Computed values

According to rev-vdW-DF2, HI on CH2CHCHCH2-precovered Ru(0001) (2.0 CH2CHCHCH2/nm²) (1.02 nm² cell) has a shortest bond from adsorbate I to surface Ru of 2.70 Å and a I-H bond length within the adsorbate of 1.76 Å.